{"compound": "ScIn3O6", "space_group": "Pmn21", "method": "PBEsol", "remark": "doubtful: the cell and its end members may not have kept one structure", "mixing enthalpy with respect to Pnma Sc₂O₃ and Pnma In₂O₃ [meV/atom]": 1.158}
{"compound": "ScInO₃", "space_group": "Pmn2₁", "method": "vdW-DF2", "remark": "doubtful: the cell and its end members may not have kept one structure", "mixing enthalpy with respect to Pnma Sc₂O₃ and Pnma In₂O₃ [meV/atom]": 27.47}